Q: What does DFT-r2SCAN give for a Zn atom (with a share of the trapped electrons; neighbours O at 1.99, 2.02, 2.04 and 2.19 Å; nearest metal In at 2.73 Å; 2.15 Å from the defect) at an O vacancy (charge 0; the missing O was bonded to 2 In, 1 Ga and 1 Zn; nearest metals In at 2.1 Å, Zn at 2.2 Å, In at 2.3 Å, Ga at 2.4 Å and Zn at 3.3 Å) in InGaZnO4 (amorphous) (remark: a learned potential made the glass)?
A: The increase in s-electron count within the atomic sphere relative to the same atom without the defect is 0.05.